Computed values

| compound | symmetry | theory | result |
|---|---|---|---|
| cubic CsRbSnCl<sub>6</sub> | F-43m | PBE | formation energy -1.6 eV/atom |
| trigonal LaLuSc<sub>2</sub>O<sub>6</sub> | P-3m1 | PBE | volume 14 Å³/atom |